Simulation summary

Formula	System	Theory	Remark	Result
GaN(10-10), with one NH2 on each top Ga and one H on each top N	etch step *NH + HBr(g) → Br (held as an anion, near the surface but with no covalent bond to it) + *NH-H (HBr splitting its H-Br bond), 0.99 nm² cell	r2SCAN+rVV10	-	ZPE(product) − ZPE(separated reactants) 0.12 eV
OH-terminated SiO<sub>2</sub>(101) (α-cristobalite, single silanols, 4.9 OH nm⁻²)	etch step (*CH2)(*O)2SiF + CH3F(g) → (*CH2)(*O)SiF2 + *OCH3 (CH3F breaking the Si-O back bond; CH2 in place of one of the site's O neighbours), supercell cross-section 1.63 nm²	r2SCAN+rVV10	-	slab HOMO energy vs. vacuum before the reaction step -8.19 eV; lowest unoccupied level of the slab relative to the vacuum level before reaction -1.49 eV; Δμ<sub>⊥</sub> per cell (initial surface → TS, outward positive) 0.22 e Å
addition reaction WO<sub>2</sub>Cl<sub>2</sub> + H<sub>2</sub>S → WO(OH)(SH)Cl<sub>2</sub> in the gas phase	-	ωB97X-D3(BJ)	-	S(TS) − S(separated reactants) at 298 K and 1 bar on the singlet spin surface -152.6 J/(mol K); change in zero-point energy on going from the free reactants to the singlet transition state -0.2 kJ/mol
m-HfO<sub>2</sub>	O<sub>i</sub>-H<sub>i</sub> complex, N↑ − N↓ equivalent to 1 μB at q = +2 and 0 μB at q = +1, higher-lying local minimum at q = +2	HSE	the pair isn't bound at some charges; one charge is only metastable; from an extrapolated curve; such values missed their lab check	energy released on relaxing charge state +1 from the equilibrium geometry of charge state +2 to its own 1.18 eV; Huang–Rhys factor in charge state +1, starting from the geometry of charge state +2 35
wz-ZnO with Y and compensating vacancies on 4.17% and 2.08% of the cation lattice sites, respectively	zero stress, single Zn<sub>45</sub>Y<sub>2</sub>O<sub>48</sub> SQS, homogeneous polarization switching via the nonpolar h-BN-like phase	LDA	not checked against measurements; includes an atom's hop to another site	polarisation switching barrier 125.1 meV per formula unit; ΔE(reversed − initial), same dopant site occupancy 2.2 meV per formula unit
clean Ag(111)	ordered monolayer of the phosphonic acid C12H27O3P (R-PO(OH)2 → RPO3* + H2, R = dodecyl), 3.97 molecules/nm², 2 per cell	rev-vdW-DF2	-	n(gauche) for the tail bonds 0 per cell; avg. no. of bonds to substrate 4.5 per molecule; average distance from the adsorbate's O to the surface Ag atoms it is bonded to 2.29 Å
transition state of the gas-phase reaction MoH2Cp2 + Si(OH)3(Si(OH)3) → MoH(Si(OH)3)Cp2 + SiH(OH)3	singlet path; second reactant: a molecular model of an oxygen vacancy, which is an Si-Si bond; surface modeled: silica	ωB97X-D3(BJ)	-	interatomic distance R(Si-H) of the incipient bond 1.74 Å; Mayer bond order of the incipient Si···H bond 0.35
silicon (100) surface (2×1) whose dimers each carry one hydrogen atom and one OH group, with all the groups on the same side of the row	N atom (in C3HCoNO4; bonded to H, O and Co, and to Si of the surface) of reacted Co(CO)3(NO) (turned into C3HCoNO4 (with H from the slab, on Si)), surface coverage 0.85 nm⁻²	r2SCAN ΔSCF on r2SCAN+rVV10 geometries	not checked against measurements; the surface is metastable, as it has a lower form; other products may be lower	initial-state contribution to the N 1s core-level shift relative to N bonded to O and Co in gaseous Co(CO)<sub>3</sub>(NO) -2.43 eV